Compound  Space group  Case  observed  Theory  Result
orthorhombic B1 Ni1 Ti1  Cmcm  compare: mixture  -  DFT-LDA  volume in LDA 9.95 Å³ per atom; formation energy in LDA -0.744 eV per atom
2H-SnS2  P-3m1  -  -  r²SCAN+rVV10  lowest optical vibration 208 cm⁻¹; highest vibration at Γ, with the longitudinal shift 359 cm⁻¹
orthorhombic In3 Li1 Mg2  Pmma  -  -  r2SCAN meta-GGA  density 5.08 g/cm³; energy above competing phases 13 meV/atom; cohesive energy 2.24 eV/atom; states at Fermi level 0.30 per eV per atom
cubic Mg2Si  -  -  band gap 0.77 eV (antifluorite, 0 K, indirect)  HSE06 hybrid DFT  theoretical band gap 0.56 eV
hexagonal Ca1 Ga1 Ge1  P-6m2  -  -  r2SCAN meta-GGA  net moment 0.00 μB per atom
Ba3Al2Si2  Immm  -  -  DFT (PBEsol)  phonon-limited resistivity at 300 K along the best direction 48.58 μΩ cm; ratio of the highest to the lowest resistivity by direction 28.91; phonon-limited resistivity at 77 K by Ziman's formula 20.20 μΩ cm; rise of the phonon-limited resistivity with temperature at 300 K 0.36 % per K; Drude lifetime of the electrons at 300 K 9.3 fs; plasma energy in PBEsol 2.17 eV
Li2Pd2H  P4/mmm  -  -  r2SCAN meta-GGA  energy of formation -0.39 eV per atom
orthorhombic La1 P1 S3 Se1  Pnnm  -  -  DD-r²SCANH with spin-orbit coupling  excess of the least direct gap over the band gap by DD-r2SCANH 0.05 eV
tetragonal Bi2 Br1 Lu1 O4  P4/mmm  -  -  r2SCAN meta-GGA  net moment 0.00 μB per atom
zinc-blende HgSe  F-43m  -  density 8.239 g/cm³ (sphalerite, 298 K, X-ray density), cohesive energy 344 kJ/mol (heats of formation)  r²SCAN+rVV10  density 8.00 g/cm³; energy above competing phases 24 meV/atom; cohesive energy 1.95 eV/atom; states at Fermi level 0.01 per eV per atom
hexagonal Cs2 S2  P63/mmc  -  -  r²SCAN+rVV10  net moment 0.00 μB per atom
tetragonal Cu4 Te4 Ti1  I-42m  -  -  r2SCAN meta-GGA  net moment 0.00 μB per atom
orthorhombic C2 Ce1 Ru1  Amm2  -  -  r2SCAN meta-GGA  volume 14.1 Å³ per atom
rhombohedral Pt1 Sn1 Zn1  R-3m  -  -  r²SCAN+rVV10  share of sunlight that a flat surface absorbs 25 %; ratio of the second-greatest to the greatest of the three principal plasma energies 1
rhombohedral N1 P3 Se3  R3  -  -  r²SCAN, of the electrons alone, at long wavelengths  refractive index 2.796; birefringence 0.297
monoclinic K2 O5 S2  P21/m  -  -  r2SCAN meta-GGA  net moment 0.00 μB per atom